Calculated properties

Crystal & Case & Method & Remark & Result \\
\hline
Zr-substituted rutile TiO$_2$ (6 Zr_Ti per 8-f.u. cell) & single stress-free SQS cell, Cm & HSE06 on r2SCAN+rVV10 geometries & not checked against measurements & calculated E$_g$ 4.34 eV \\
(11-20) 180° domain wall in wurtzite LiI & armchair-type inversion domain boundary (IDB) & HSE06 on r2SCAN+rVV10 geometries & not checked against measurements; small changes of the gap are unreliable & calculated E$_g$ (of a single domain, on the supercell's k-mesh) 5.41 eV; calculated E$_g$ (with the walls, on the supercell's k-mesh) 5.38 eV; valence band maximum referenced to the monodomain VBM 0.04 eV; CBM relative to the single-domain CBM 0.01 eV \\
an α-In2Se3-type monolayer of In2S3 & relaxed from a polar start, fourfold metal below and sixfold above & PBEsol with spin-orbit coupling & not checked against measurements; another form is lower than the polar one & calculated E$_g$ 1.18 eV \\
Zr-doped monoclinic HfO$_2$ (space group P21/c), 50% of cation sites, with the dopants filling adjacent cation planes one after another normal to the b axis of the polar phase & variable-cell relaxation to zero stress, Hf$_{16}$Zr$_{16}$O$_{64}$ supercell & HSE06 on r2SCAN+rVV10 geometries & - & calculated E$_g$ (counting any defect levels) 5.43 eV \\
perovskite-phase SrTiO$_3$ with Zr occupying 1 of the Ti sites in 4 formula units & (001)-oriented film under +1% biaxial strain, space group P1 & HSE06 on r2SCAN+rVV10 geometries & not checked against measurements; for one orientation of the dopants & calculated E$_g$ 4.08 eV \\
a (110) superlattice of rock-salt MgO and CaO & 3 and 1 cation planes in turn, stress-free, space group Pmmm & DFT-PBEsol & not checked against measurements & calculated E$_g$ 4.01 eV \\
α-PbO$_2$ form of TiO$_2$ co-doped on the Ti sublattice with 2 La and 1 W per 8 formula units & energetically preferred among sampled configurations, mechanically free, C2 structure & HSE06 on r2SCAN+rVV10 geometries & not checked against measurements; the α-PbO2-type cell is partly reconstructed; the α-PbO2-type cell's phonons weren't tested & calculated E$_g$ 4.11 eV \\
180-degree domain wall lying in (010) in ferroelectric Pca21 HfO$_2$ & with the tetragonal pattern reversed and the polar layers in register, which is locally Pbca, strained across the polar axis by 0% along a and -1.5% along b & r2SCAN+rVV10 & not checked against measurements & calculated E$_g$ (of a single domain, on the supercell's k-mesh) 4.99 eV; calculated E$_g$ (with the walls, on the supercell's k-mesh) 4.92 eV; valence band maximum referenced to the monodomain VBM -0.01 eV; CBM relative to the single-domain CBM -0.09 eV \\
rutile TiO$_2$ with 1 Ti replaced by Al and 1 O by Cl in a supercell of 8 formula units & energetically most favorable arrangement found, stress-free monoclinic cell (Cm) & DD-PBE0 on r2SCAN+rVV10 geometries & not checked against measurements & calculated E$_g$ 3.48 eV \\
cadmium-doped tetragonal HfO$_2$ (space group P42/nmc) with Cd on 6.25% of its cation sites and compensating vacancies on 3.12% of its O sites & zero stress, one Hf$_{30}$Cd$_2$O$_{62}$ special quasirandom structure (SQS) & DFT-HSE06 & not checked against measurements; the tetragonal cell is distorted, and is tetragonal only on average & calculated E$_g$ (counting any defect levels) 5.15 eV \\
AlN (wurtzite), O content 12.5% of anion sites, compensating cation vacancies 4.17% of cation sites & stress-free Al$_{46}$N$_{42}$O$_6$ supercell, coherent polarization reversal via the layered hexagonal structure & HSE06 on r2SCAN+rVV10 geometries & - & calculated E$_g$ (at the transition state) 4.75 eV \\
rutile TiO2 & (110) film clamped to the lattice of WO2, space group Imma & DD-PBE0 on r2SCAN+rVV10 geometries & not checked against measurements & calculated E$_g$ 3.41 eV \\
monoclinic ZrO$_2$ of space group P21/c doped with Al at a 3.12% cation-site fraction and F at a 1.56% anion-site fraction & zero stress, one Zr$_{31}$AlO$_{63}$F special quasirandom structure (SQS) & HSE06 on r2SCAN+rVV10 geometries & not checked against measurements & calculated E$_g$ (counting any defect levels) 5.22 eV \\
erbium-doped tetragonal HfO$_2$ (space group P42/nmc) with Er on 6.25% of its cation sites and compensating vacancies on 1.56% of its O sites & epitaxially strained to the (001) plane of the polar phase at -2% biaxial strain, in its own lowest-energy orientation, single Hf$_{30}$Er$_2$O$_{63}$ SQS & HSE06 on r2SCAN+rVV10 geometries & not checked against measurements; 4f levels left out & calculated E$_g$ (counting any defect levels) 5.99 eV \\
wurtzite AlN co-doped with Zn (8.33% of cation sites) and Ti (8.33% of cation sites) & (0001)-oriented film at 0% biaxial strain, single Al$_{40}$Zn$_4$Ti$_4$N$_{48}$ special quasirandom structure & HSE06 on r2SCAN+rVV10 geometries & this method missed its lab check & calculated E$_g$ (counting any defect levels) 2.98 eV \\
perovskite SrTiO3 & (110) film at -1% biaxial strain, space group C2/m & DFT (LDA) & not checked against measurements & calculated E$_g$ 2.00 eV \\
rutile TiO2 with 1 Si for Ti in 8 formula units & (101) film clamped to the lattice of RuO2, space group P-1 & r2SCAN+rVV10 & not checked against measurements & calculated E$_g$ 2.24 eV \\
layered hexagonal (held flat) GaN with La on 8.33% of the cation sites & stress-free, one quasi-random Ga44La4N48 cell & r2SCAN+rVV10 & the same calculation in HSE06 missed its lab check & calculated E$_g$ (counting any defect levels) 1.67 eV \\
polar orthorhombic (Pca21) ZrO$_2$ with Gd on 3.12% of the cation sites and Nb on 3.12% of the cation sites & zero stress, one Zr$_{30}$GdNbO$_{64}$ special quasirandom structure (SQS) & DFT-HSE06 & not checked against measurements; 4f levels left out & calculated E$_g$ (counting any defect levels) 4.78 eV \\
AbBcA BaCcB-stacked α-In$_2$Se$_3$ bilayer with the fourfold-coordinated sides facing outward & at 2 GPa vertical pressure, sites listed from the bottom up, capitals for anions & HSE06 on r2SCAN+rVV10 geometries & not checked against measurements; a layer's own planes slip at some shifts, so it may keep its form only by symmetry & calculated E$_g$ 1.23 eV \\
Pca2₁ ZrO$_2$ with 6.25% Sc on cation sites, compensated by vacancies on 1.56% of O sites & +1% biaxially strained (001) film, disorder represented by a single Zr$_{30}$Sc$_2$O$_{63}$ SQS, concerted polarization flip via Pbcm as the oxygens pass between cations from one side of their plane to the other & HSE06 on r2SCAN+rVV10 geometries & - & calculated E$_g$ (at the transition state) 4.71 eV \\
polar orthorhombic (Pca21) ZrO$_2$ with Si on 6.25% of the cation sites & (001) layer under equibiaxial strain of -3%, one Zr$_{30}$Si$_2$O$_{64}$ special quasi-random cell, domain-wall-free polarization reversal through the tetragonal phase & HSE06 on r2SCAN+rVV10 geometries & the tetragonal structure is distorted & calculated E$_g$ (at the transition state) 5.35 eV \\
antipolar orthorhombic (Pbca) ZrO$_2$ with V on 12.5% of the cation sites and charge-compensating vacancies on 3.12% of the cation sites & zero stress, one Zr$_{27}$V$_4$O$_{64}$ special quasirandom structure (SQS) & HSE06 on r2SCAN+rVV10 geometries & not checked against measurements & calculated E$_g$ (counting any defect levels) 3.14 eV \\
Ruddlesden-Popper-type Sr$_2$TiO$_4$ & (001)-oriented film, in-plane lattice constants fixed to those of SrRuO$_3$, space group I4/mmm & HSE06 on r2SCAN+rVV10 geometries & not checked against measurements & calculated E$_g$ 3.50 eV \\
orthorhombic antipolar Hf$_{0.5}$Zr$_{0.5}$O$_2$ (space group No. 61, Pbca) containing antimony on 6.25% of its cation sites and charge-balancing oxygen vacancies on 1.56% of its O sites & zero stress, one Hf$_{15}$Zr$_{15}$Sb$_2$O$_{63}$ special quasirandom structure (SQS) & DFT-PBEsol & not checked against measurements & calculated E$_g$ (counting any defect levels) 2.15 eV \\
0°-aligned H-MoTe$_2$ homobilayer with the top layer's anions over the bottom layer's cations (AbA BcB) & biaxially strained by +2%, stacking written from the bottom layer up, anion sites capitalized & HSE06 on r2SCAN+rVV10 geometries & not checked against measurements & calculated E$_g$ 1.09 eV \\
Mg/Nb co-doped rocksalt GaN with 8.33% Mg and 4.17% Nb on the cation sites & zero stress, one Ga$_{42}$Mg$_4$Nb$_2$N$_{48}$ special quasirandom structure (SQS) & HSE06 on r2SCAN+rVV10 geometries & this method missed its lab check & calculated E$_g$ (counting any defect levels) 2.42 eV \\
12-formula-unit anatase TiO$_2$ cell containing 2 Dy_Ti and 1 oxygen vacancy (V_O) & energetically preferred among sampled configurations, mechanically free, P1 structure & DD-PBE0 on r2SCAN+rVV10 geometries & not checked against measurements; the anatase cell is partly reconstructed; 4f levels left out & calculated E$_g$ 4.20 eV \\
polar orthorhombic (Pca21) HfO$_2$ with Ba on 6.25% of the cation sites and Mo on 6.25% of the cation sites & zero stress, one Hf$_{28}$Ba$_2$Mo$_2$O$_{64}$ special quasirandom structure (SQS) & r2SCAN+rVV10 & not checked against measurements & calculated E$_g$ (counting any defect levels) 2.00 eV \\
charge-compensated Al/Ce co-doped polar orthorhombic Hf$_{0.5}$Zr$_{0.5}$O$_2$ (Pca2_1) with Al on 6.25% and Ce on 3.12% of cation sites and vacancies on 1.56% of O sites & fully relaxed at zero stress, one Zr$_{15}$Hf$_{14}$Al$_2$CeO$_{63}$ special quasirandom structure, uniform switching path that exchanges the polar and spacer layers & HSE06 on r2SCAN+rVV10 geometries & - & calculated E$_g$ (at the transition state) 3.57 eV \\
anatase TiO$_2$ with 1 Ti replaced by Zr in a supercell of 16 formula units & relaxed to zero stress, P-4m2 symmetry & HSE06 on r2SCAN+rVV10 geometries & not checked against measurements & calculated E$_g$ 3.70 eV \\
antipolar orthorhombic (Pbca) ZrO2 with Nb on 12.5% of the cation sites and N on 6.25% of the anion sites & stress-free, one quasi-random Zr28Nb4O60N4 cell & HSE06 on r2SCAN+rVV10 geometries & not checked against measurements & calculated E$_g$ (counting any defect levels) 3.70 eV \\